First-principles data

Crystal, Space group, System, Method, Remark, Energy relative to the Im-3m order [meV/atom]
Ru3RhAl4, P4/mmm, "P4/mmm ordered phase, 33% dissimilar pairs", LDA (VWN), doubtful: it includes the strain energy of another functional's geometry, -3.853
Co4Al3Fe, P4/mmm, P4/mmm order with 33% unlike pairs, EAM (force field), -, -9.839